According to GGA-PBEsol, Co2Ni3Al2 (space group C2/m) has a net magnetization of 0.44 μB/atom.

At the r2SCAN meta-GGA level, the (001) surface of monoclinic AlFe2Pd8 (space group C2/m) (11.6 Å thin film) shows a net magnetization of 0.77 μB/atom.

At the r2SCAN meta-GGA level, the (001) surface of monoclinic FeNb2O6 (space group C2/m) (17.9 Å thin film) shows a net magnetization of 0.44 μB/atom.

At the PBEsol+SOC level, tetragonal IrNdP (space group I4_1md) shows a net magnetization of 1.04 μB/atom.

At the r2SCAN meta-GGA level, tetragonal In2MnRuSn2 (space group P42_12) shows a net magnetization of 0.57 μB/atom.

At the HSE06 hybrid DFT level, cubic Fe5Rh3 (space group Im-3m) shows a net magnetization of 2.38 μB/atom.

At the HSE06 hybrid DFT level, CoPdNi (space group C2/m) shows a net magnetization of 1.07 μB/atom.

According to HISS, the (001) surface of cubic AlCr4Te8 (space group F-43m) (16.6 Å thin film) has a net magnetization of 0.85 μB/atom.

At the HSE06 hybrid DFT level, a sheet of MoTlOCl4 (space group C2) (2 layers) shows a net magnetization of 0.14 μB/atom.

At the GGA-PBEsol level, the (100) surface of monoclinic Ni6PtZn2 (space group C2/m) (15.1 Å thin film) shows a net magnetization of 0.27 μB/atom.

According to r2SCAN meta-GGA, the (110) surface of post-perovskite CaIrO3 (6.0 Å thin film) (remark: doubtful) has a net magnetization of 0.12 μB/atom.

According to GGA-PBEsol, hexagonal EuHgPb (space group P6_3mc) has a net magnetization of 2.34 μB/atom.